Calculated properties

orthorhombic KBaPtBi(110) (Ama2)
functional: r2SCAN+rVV10
remark: a learned potential puts a cut that couldn't be used 0.22 J/m² lower; the crystal distorts in a learned potential
ionization potential (semilocal DFT): 2.68 eV
semi-local DFT electron affinity (EA): 2.24 eV